DFT results

compound, symmetry, system, theory, remark, result
"O₂ adsorbed on bare TiSi₂(001), Strukturbericht type C54", -, "coverage 0.64 per nm², intact", r2SCAN+rVV10, "the thin slab distorts; the surface is metastable, as it has a lower form; at best metastable, as a reacted form is lower in r2SCAN+rVV10", net charge of the adsorbed species by Bader partitioning -1.42 e; work function change upon adsorption 0.28 eV; absolute Hirshfeld spin moment of the adsorbate 0.00 Bohr magnetons
gas-phase reaction Si(CH3)3(N(CH3)2) + cyclo[CH2SiH2CH2SiH2] → Si(CH3)3(CH2SiH2CH2SiH2N(CH3)2), -, second reactant: a molecular model of a carbosilane ring of two Si; surface modeled: a low-k organosilicate, r2SCAN-D4//ωB97X-D3(BJ), not checked against measurements, enthalpy of the singlet transition state relative to the separated reactants at 298 K 136.6 kJ mol⁻¹
formation of the BFBr⁺/Br⁻ ion pair in electron collisions with free BFBr₂ molecules, -, -, ωB97M-V//ωB97X-D3(BJ), not checked against measurements, thermochemical threshold at 0 K 8.66 eV
orthorhombic Sc₃Cu₄Si₄, "Immm, orthorhombic", "r2SCAN structure, axes a < b < c", HSE06 + Boltzmann transport with a constant mean free path, the same calculation in r2SCAN missed its lab check; a component's sign depends on the scattering that is assumed; so anisotropic that a polycrystal's value can lie far from the mean, "low-field ordinary Hall constant at 295 K for a field applied along the a direction (positive if hole-like) 8.14 ×10⁻¹⁰ m³/C; low-field Hall coefficient R0 for H ∥ b at T = 295 K 4.58 ×10⁻¹⁰ m³/C; 295 K low-field ordinary Hall coefficient (B along c, electrons negative, holes positive) 11.7 ×10⁻¹⁰ m³/C; direction-averaged ordinary low-field Hall coefficient RH at 295 K (negative for electrons) 8.13 ×10⁻¹⁰ m³/C"
amorphous hydrogenated silicon carbide (a-SiC:H) containing 42 at.% hydrogen (Si₄₀C₄₄H₆₀ model), -, "one NO molecule, at one cell's bottleneck, in a ring of 9 Si and 9 C atoms, centred 1.74 Å from the nearest atom of the undisturbed glass, closest contact O to H 1.89 Å", rev-vdW-DF2 on r2SCAN+rVV10 geometries, "not checked against measurements; the glass is a bond-switching model; the search can miss sites where the gas takes an electron or reacts; for the intact gas, which may also react with the glass; the gas is partly an ion, which semilocal DFT favours; the barrier is only a lower bound for its path; a lower path may be missing", "ETS − E_gas for permeation (TS: highest point of the easiest path through the glass, gas: free-gas reference state) 1.24 eV; diffusion barrier (highest point on the lowest-barrier path through the glass, relative to the lowest-energy site) 1.47 eV"
3-layer stack of WSi2N4 in AbBcBbA CaAbAaC AcCbCcA stacking, -, "sites lettered from the bottom, anions in capitals", rev-vdW-DF2, not checked against measurements, VBM energy with the top-side vacuum level set to zero -5.295 eV; energy of the conduction band bottom with the top-side vacuum level set to zero -3.415 eV
adsorbate-free AlAs(110), -, "reaction Mg(C5H5)2(g) → MgC5H5* + C5H5* (dissociative adsorption; MgC5H5 goes to the As atom and C5H5 to the Al atom) at two bonded surface atoms (bare Al and bare As), 1.36 nm² cell", RPBE//r2SCAN+rVV10, r2SCAN+rVV10 missed its lab check on barriers; the saddle covers only part of the step, barrier height referenced to the adsorbed state 0.23 eV; TS energy vs. separated reactants 0.26 eV
"GaN (wurtzite), Y content 16.7% of cation sites", -, "(0001) film at +1% biaxial strain, one quasi-random Ga40Y8N48 cell", r2SCAN+rVV10, -, volumetric mass density 5.821 g cm⁻³; effective polar phonon frequency perpendicular to c 506 1/cm; effective IR-active phonon frequency for E ∥ c 448 1/cm
amorphous In-Ga-Zn oxide (In:Ga:Zn = 4:1:1), -, "O atom (bonded to 3 In and 1 Ga at 1.86 to 2.44 Å), defect-free, quenched sample 4", r2SCAN with semicore states, such values missed their lab check; a learned potential made the glass, ¹⁷O quadrupolar coupling constant C_Q -3.11 MHz
beta-Si3N4, P63/m, "C on Si's site next to Mg on Si's site, charge 0, C1 symmetry, local vibrational mode: the 2nd highest of 4 found about its light atoms", r2SCAN, further local modes may be missing, harmonic vibrational frequency shift on substituting ¹³C for the defect's ¹²C -22.2 1/cm; harmonic ¹⁴N → ¹⁵N isotope shift for an N atom 1.40 Å from the defect C atom -5.7 1/cm
adsorption of NH₂ on bare hexagonal La₂O₃(0001), -, "coverage 0.83 per nm², intact", r2SCAN+rVV10, -, shortest bond from adsorbate N to surface La 2.62 Å; largest adsorption-induced change in N-H bond length -0.005 Å
freestanding (101)-oriented tetragonal HfO₂ (P42/nmc) thin film with a thickness of 3 cation layers, -, "indexed on a 3.6 × 3.6 × 5.2 Å cell, in-plane lattice relaxed, with areas as cut, bare", r2SCAN+rVV10, "not checked against measurements; the film left that phase as it relaxed, and what it became depends on the search", average cation Bader charge in cation layer 1 from the surface (averaged over both surfaces) 2.68 e; average cation Bader charge in cation layer 2 from the surface (averaged over both surfaces) 2.69 e